Calculated properties

Ta(110) with Ti in a quarter of its top layer
functional: DFT (PBEsol)
remark: the added element's arrangement is assumed
d-band centre of top-layer Ta relative to the Fermi level: 1.14 eV
d-band centre of top-layer Ti relative to the Fermi level: 1.35 eV